Simulation summary

With ωB97X-D3(BJ), we obtain for the activated complex in the gas-phase addition reaction between MoO2Br2 and HCHO that gives Mo(HCOO)(OH)Br2 (S = 1 pathway, step 1 of 2) an imag. freq. (abs. value) of 333 1/cm, a Mo–O distance for the extra bond between the two reactants of 2.11 Å, a Mayer bond index of the additional Mo–O bond joining the two reactants of 0.48, an O–C distance for the extra bond between the two reactants of 2.00 Å, a Mayer bond index of the additional O–C bond joining the two reactants of 0.31 and a total Hirshfeld charge of the reactant 1 fragment of -0.13 e.
Calculations on the transition state of the gas-phase reaction Ru(C2H5)Cp(CO) + Si(OH)(OSiH3)3 → RuH(OSi(OSiH3)3)(C2H5)Cp(CO) (singlet path; second reactant: a molecular model of a lone silanol; surface modeled: silica) with ωB97X-D3(BJ) yield an imag. freq. (abs. value) of 1150 1/cm and a total Hirshfeld charge of the reactant 1 fragment of 0.28 e.
With ωB97X-D3(BJ), we obtain for the transition state of the gas-phase abstraction Ru(cymene)(chd) + OH → Ru(cyclo[C(C(CH3)2)CHCHC(CH3)CHCH])(chd) + H2O (doublet path; chd: 1,3-cyclohexadiene, cymene: p-cymene) an imag. freq. (abs. value) of 1568 1/cm, a Ru–O distance for the extra bond between the two reactants of 2.14 Å, a Mayer bond index of the additional Ru–O bond joining the two reactants of 0.45, a total Hirshfeld charge of the reactant 1 fragment of 0.15 e and a net spin population (α − β) on the first reactant moiety of 0.94.
With ωB97X-D3(BJ), we obtain for the transition state of the gas-phase abstraction Rh(acac)(cod) + OH → Rh(CH3C(O)CHC(CH2)O)(cod) + H2O (doublet path; acac: acetylacetonate, cod: 1,5-cyclooctadiene) an imag. freq. (abs. value) of 1152 1/cm, a Rh–O distance for the extra bond between the two reactants of 2.09 Å, a Mayer bond index of the additional Rh–O bond joining the two reactants of 0.51, a total Hirshfeld charge of the reactant 1 fragment of 0.15 e and a net spin population (α − β) on the first reactant moiety of 0.97.
With ωB97X-D3(BJ), we obtain for the transition state of the gas-phase reaction Hf(CH3)2Cp2 + HOSiH2OSiH2OH → Hf(OSiH2OSiH2OH)(CH3)Cp2 + CH4 (singlet path; path: proton relay through the neighboring OH; second reactant: a molecular model of a pair of neighbouring silanols; surface modeled: silica) an imag. freq. (abs. value) of 515 1/cm, a C–H distance for the extra bond between the two reactants of 1.53 Å, a Mayer bond index of the additional C–H bond joining the two reactants of 0.37 and a total Hirshfeld charge of the reactant 1 fragment of 0.11 e.
With ωB97X-D3(BJ), we obtain for the transition state of the gas-phase protolysis AlCl3 + HCOOH → Al(HCOO)Cl2 + HCl (singlet path) an imag. freq. (abs. value) of 149 1/cm and a total Hirshfeld charge of the reactant 1 fragment of 0.06 e.
With ωB97X-D3(BJ), we obtain for the transition state of the gas-phase reaction Si(CH3)3(OCH3) + SiH3NHSiH3 → Si(CH3)3(N(SiH3)2) + CH3OH (singlet path; second reactant: a molecular model of an imide bridge; surface modeled: silicon nitride) an imag. freq. (abs. value) of 764 1/cm and a total Hirshfeld charge of the reactant 1 fragment of -0.12 e.
Calculations on the transition state of the gas-phase reaction HfCpCl3 + Si(CH3)(OSiH3)3 → Hf(CH3)CpCl2 + SiCl(OSiH3)3 (singlet path; second reactant: a molecular model of a methyl; surface modeled: a low-k organosilicate) with ωB97X-D3(BJ) (remark: another of the model's groups binds in the highest saddle, which may lie too low) yield an imag. freq. (abs. value) of 161 1/cm, a Hf–Si distance for the extra bond between the two reactants of 3.02 Å, a Mayer bond index of the additional Hf–Si bond joining the two reactants of 0.13, a Hf–O distance for the extra bond between the two reactants of 2.27 Å, a Mayer bond index of the additional Hf–O bond joining the two reactants of 0.31 and a total Hirshfeld charge of the reactant 1 fragment of 0.08 e.
With ωB97X-D3(BJ), we obtain for the TS of the silylation Al(CH3)2Cl(g) + SiH2Cl2(g) → Al(SiHCl2)(CH3)Cl(g) + CH4(g) (on the singlet potential energy surface) an imag. freq. (abs. value) of 1382 1/cm, an Al–H distance for the extra bond between the two reactants of 1.65 Å, a Mayer bond index of the additional Al–H bond joining the two reactants of 0.29 and a total Hirshfeld charge of the reactant 1 fragment of 0.04 e.
With ωB97X-D3(BJ), we obtain for the transition state of the gas-phase ligand exchange Co(CH2CHCH2)(CO)3 + AlH3 → CoH(CO)3 + AlH2(CH2CHCH2) (singlet path) an imag. freq. (abs. value) of 326 1/cm, a Co–Al distance for the extra bond between the two reactants of 2.55 Å, a Mayer bond index of the additional Co–Al bond joining the two reactants of 0.29 and a total Hirshfeld charge of the reactant 1 fragment of 0.25 e.
With ωB97X-V, we obtain for the TS of the silylation NiCl2(g) + Si2H6(g) → Ni(SiH3)Cl(g) + SiH3Cl(g) (triplet PES) an imag. freq. (abs. value) of 241 1/cm, a Ni–Si distance for the extra bond between the two reactants of 2.30 Å, a Mayer bond index of the additional Ni–Si bond joining the two reactants of 0.53, a Ni–H distance for the extra bond between the two reactants of 1.78 Å, a Mayer bond index of the additional Ni–H bond joining the two reactants of 0.29 and a total Hirshfeld charge of the reactant 1 fragment of -0.19 e.
With ωB97X-D3(BJ), we obtain for the TS for the abstraction AlH(CH3)2 + OH → AlH(CH2)(CH3) + H2O in the gas phase (doublet pathway) an imag. freq. (abs. value) of 1258 1/cm, an Al–O distance for the extra bond between the two reactants of 1.89 Å, a Mayer bond index of the additional Al–O bond joining the two reactants of 0.65, a total Hirshfeld charge of the reactant 1 fragment of 0.10 e and a net spin population (α − β) on the first reactant moiety of 0.94.
Calculations on the activated complex in the gas-phase addition reaction between WOCl4 and BCl3 that gives W(BCl2O)Cl5 (step 1 of the 2-step singlet mechanism) with ωB97X-D3(BJ) yield an imag. freq. (abs. value) of 213 1/cm and a total Hirshfeld charge of the reactant 1 fragment of -0.04 e.
With ωB97X-D3(BJ), we obtain for the transition state of the gas-phase abstraction HfI4 + SiH3 → HfI3 + SiH3I (doublet path) an imag. freq. (abs. value) of 19 1/cm, a Hf–Si distance for the extra bond between the two reactants of 2.67 Å, a Mayer bond index of the additional Hf–Si bond joining the two reactants of 0.63, a Hf–H distance for the extra bond between the two reactants of 1.95 Å, a Mayer bond index of the additional Hf–H bond joining the two reactants of 0.47 and a total Hirshfeld charge of the reactant 1 fragment of -0.11 e.
Calculations on the transition state of the gas-phase reaction HN(CH3)2 + Si(OH)3(Si(OH)3) → SiH(OH)3 + Si(OH)3(N(CH3)2) (singlet path, step 1 of 2; second reactant: a molecular model of an oxygen vacancy, which is an Si-Si bond; surface modeled: silica) with ωB97X-D3(BJ) yield an imag. freq. (abs. value) of 124 1/cm and a total Hirshfeld charge of the reactant 1 fragment of 0.38 e.
With ωB97X-D3(BJ), we obtain for the transition state of the gas-phase reaction Al(CH3)3 + SiH(NH2)3 → AlH(CH3)2 + Si(CH3)(NH2)3 (singlet path; second reactant: a molecular model of a hydride on nitride; surface modeled: silicon nitride) (remark: another of the model's groups binds in the highest saddle, which may lie too low) an imag. freq. (abs. value) of 155 1/cm, an Al–N distance for the extra bond between the two reactants of 1.93 Å, a Mayer bond index of the additional Al–N bond joining the two reactants of 0.69, an Al–Si distance for the extra bond between the two reactants of 2.58 Å, a Mayer bond index of the additional Al–Si bond joining the two reactants of 0.23 and a total Hirshfeld charge of the reactant 1 fragment of 0.04 e.